Simulation summary

Crystal & System & Theory & Remark & Initial-state Al 2p binding-energy shift (relative to the mean line 3 to 5.5 Å from the metal in the amorphous Al2O3) [eV] \\
\hline
amorphous Al$_{2}$O$_{3}$ layer contacted on both sides by Mo(110) & model's only Al atom bonded to two Mo and two O in the amorphous Al2O3 in a stack & PBEsol on r2SCAN geometries & atoms' shifts narrowly missed their lab check; one small model of the interface; the stack has a lower, rebuilt form; the shift's zero is unsure by a few tenths of an eV; the frozen core made Al's shifts 12% off in test molecules & -0.28 \\